Computed values

At the r2SCAN+rVV10 with HSE06 band edges level, a F dopant on a Se site in arsenic triselenide (space group No. 12) (site 4i at 0.27 0 0.33) shows a zero phonon line (electron capture at charge 0) of 0.80 eV, a relaxation energy (electron capture at charge 0) of 0.43 eV, a mean phonon energy (electron capture at charge 0) of 14 meV, a lower bound on the Huang Rhys factor (electron capture at charge 0) of 30.8, a classical barrier to nonradiative capture (electron capture at charge 0) of 0.08 eV and an emission peak if radiative (electron capture at charge 0) of 0.36 eV.